## c-silicon, substitutional Au dopant complexed with a vanadium interstitial, charge -1, spin 3/2, about C3v symmetry, nucleus: V with 9 Si at 2.49 to 2.72 Å and 1 Au at 2.61 Å, part of the defect and with the most spin
PBEsol on HSE06 geometries results
remark: not checked against measurements; sensitive to the k-mesh
⁵¹V nuclear quadrupole coupling constant (NQCC): 1.43 MHz